First-principles data

1. amorphous In-Ga-Zn oxide (In:Ga:Zn = 1:3:6), Ga atom (bonded to 4 O at 1.82 to 1.90 Å), defect-free, quenched sample 6: HSE06 on r²SCAN geometries (remark: such values missed their lab check; a learned potential made the glass; the sign means little, as η is near 1) C_Q (e²qQ/h) of ⁷¹Ga -11.2 MHz
2. amorphous In-Ga oxide (In:Ga = 1:5), Ga atom (with a share of the trapped electrons; neighbours O at 1.91, 1.94, 2.09 and 2.25 Å; nearest metal Ga at 2.65 Å; 1.48 Å from the defect) at an O vacancy (charge 0; the missing O was bonded to 3 Ga; nearest metals Ga at 1.5 Å, Ga at 1.6 Å, Ga at 2.1 Å, Ga at 3.3 Å and Ga at 3.4 Å): LAK on r²SCAN geometries (remark: such values missed their lab check; a learned potential made the glass; the sign means little, as η is near 1) C_Q (e²qQ/h) of ⁷¹Ga -15.5 MHz, η (EFG) 0.88
3. a-GaZnO (Ga:Zn = 1:1), Ga atom (bonded to 4 O at 1.82 to 1.90 Å), pristine, quenched model 5: r2SCAN (remark: such values missed their lab check; a learned potential made the glass) C_Q (e²qQ/h) of ⁷¹Ga 10.9 MHz, η (EFG) 0.68
4. non-crystalline In–Ga–Zn oxide with [In]:[Ga]:[Zn] = 2:3:1, Ga atom (bonded to 4 O; 3.54 Å from the defect) at an O vacancy holding one H (charge -1; as H on metal; the missing O was bonded to 1 In, 2 Ga and 1 Zn; nearest metals In at 1.6 Å, Ga at 2.0 Å, Ga at 2.1 Å, Zn at 2.7 Å and Ga at 3.5 Å): HSE06 on r²SCAN geometries (remark: such values missed their lab check; a learned potential made the glass; it may ionize in a larger cell; metals trap two of the electrons, and in HSE06 such forms are almost never as stable as charge +1; the sign means little, as η is near 1) C_Q (e²qQ/h) of ⁷¹Ga 9.6 MHz
5. amorphous Ga-Zn oxide (Ga:Zn = 2:1), Ga atom (bonded to 4 O; 3.87 Å from the defect) at interstitial H (charge +1; as a hydroxyl; nearest metals Zn at 2.3 Å, Ga at 2.4 Å, Zn at 2.5 Å, Ga at 2.7 Å and Ga at 3.2 Å): r2SCAN (remark: such values missed their lab check; a learned potential made the glass; includes a lasting rearrangement of the glass) C_Q (e²qQ/h) of ⁷¹Ga 26.2 MHz, η (EFG) 0.33
6. amorphous form of Ga₂O₃, Ga atom (bonded to 5 O and 1 H; to 5 O without the defect; 2.02 Å from the defect) at interstitial H (charge -1; as H on metal; nearest metals Ga at 1.6 Å, Ga at 2.0 Å, Ga at 2.7 Å, Ga at 2.9 Å and Ga at 2.9 Å): HSE06 on r²SCAN geometries (remark: such values missed their lab check; a learned potential made the glass; usually not the lowest form at this charge) C_Q (e²qQ/h) of ⁷¹Ga 16.1 MHz
7. non-crystalline In–Ga–Zn oxide with [In]:[Ga]:[Zn] = 3:1:1, Ga atom (bonded to 4 O; 3.63 Å from the defect) at interstitial H (charge -1; as a hydroxyl; nearest metals Ga at 2.4 Å, Zn at 2.5 Å, In at 2.6 Å, In at 2.8 Å and In at 2.9 Å): LAK on r²SCAN geometries (remark: such values missed their lab check; a learned potential made the glass; it may ionize in a larger cell; metals trap two of the electrons, and in HSE06 such forms are almost never as stable as charge +1; includes a lasting rearrangement of the glass) C_Q (e²qQ/h) of ⁷¹Ga -21.0 MHz
8. amorphous Ga-Zn oxide (Ga:Zn = 1:2), Ga atom (bonded to 4 O; 3.62 Å from the defect) at interstitial H (charge -1; as H on metal; nearest metals Zn at 1.7 Å, Ga at 1.7 Å, Zn at 2.7 Å, Zn at 3.0 Å and Zn at 3.1 Å): HSE06 on r²SCAN geometries (remark: such values missed their lab check; a learned potential made the glass; usually not the lowest form at this charge) C_Q (e²qQ/h) of ⁷¹Ga 15.0 MHz